DFT results

At the r2SCAN with half a core hole level, an O atom (neighbours Ga at 1.83 Å (which has 4 O), Zn at 1.94 Å (5 O), Zn at 2.05 Å (6 O), In at 2.61 Å (6 O)) in a-InGaZnO4 (defect-free, melt-quenched sample 7, broadened by 1 eV, energy scale aligned to the experimental peak of ZnO) (remark: not checked against measurements; a learned potential made the glass) shows an oxygen K-edge photoabsorption cross section at peak 1 of 3 of 0.87 Mb, an O K-edge XANES peak height (absolute cross section, 2nd of 3 peaks) of 1.04 Mb and an O K-edge XAS peak height (absolute cross section, 3rd of 3 peaks) of 0.44 Mb.